Calculated properties

| Compound | Symmetry | Method | Lowest zone-center optical phonon frequency (negative if imaginary) [1/cm] |
|---|---|---|---|
| orthorhombic TlInF₂ | Amm2 | DFT-PBEsol | -72.54 |